Calculated properties

Formula; Symmetry; Case; Functional; Remark; E_surf [J m⁻²]; expt.
VWMoSi6; Fmm2; (100) surface, 6.7 Å film; GGA-PBE; doubtful: it includes the strain energy of another functional's geometry; 2.2; -
trigonal Ti2TaW3(11-20); P3m1, trigonal; 4.5 Å film; PET-OMAD-S (machine-learned potential); -; 2.7; -
CsCl-type YCu(110); -; 9.7 Å film; PET-MAD-S 1.6 (machine-learned potential); -; 1.0; -
B20 RhGe(001); -; 9.7 Å film; GGA-PBEsol; -; 1.4; -
monoclinic MoGeSi(010); P2_1/m, monoclinic; 6.8 Å film; DFT-LDA; doubtful: it includes the strain energy of another functional's geometry; 2.3; -
trigonal Na2PdC2(11-20); P-3m1, trigonal; 6.7 Å film; GGA-PBE; doubtful: it includes the strain energy of another functional's geometry; 0.4; -
Pb2CdS2Se; P-3m1; (10-10) surface, 3.6 Å film; PW91; doubtful: it includes the strain energy of another functional's geometry; 0.4; -
MgO; F-43m; (110) surface, 8.0 Å film; GGA-PBE; doubtful: it includes the strain energy of another functional's geometry; 1.4; MgO (Fm-3m): mean surface energy = 1.04 J/m² (powder, smoke particles, heat of solution)